Calculated properties

In2GaSb3 (space group Imm2, orthorhombic)
functional: PET-OMat-S (machine-learned potential)
enthalpy of formation: -0.1 eV/atom

Na2Ti8CrO19 (space group C2/m, monoclinic)
functional: PBE+U
enthalpy of formation: -3.2 eV/atom